First-principles data

When PbCs₂BrI₃ in Immm (+1.6% biaxial strain in the (001) plane, other dimensions held) is calculated with r2SCAN (remark: without LO-TO splitting), the highest Γ-point phonon frequency is 90 cm⁻¹.

We ran r2SCAN on HfCuInSe₃ in Cmcm (remark: without LO-TO splitting) and found that its highest Γ-point phonon frequency is 213 cm⁻¹.

We ran HSE06+D3(BJ) on Y3N2 in R-3m (remark: without LO-TO splitting) and found that its highest Γ-point phonon frequency is 481 cm⁻¹.

When Hg₃SSe₂ in P3m1 (-1.6% uniaxial strain along [11-20]) is calculated with r2SCAN (remark: without LO-TO splitting), the highest Γ-point phonon frequency is 266 cm⁻¹.